Ta3Al (Cmcm), (001) facet, 4.7 Å film by DFT-PBEsol → work function 4.8 eV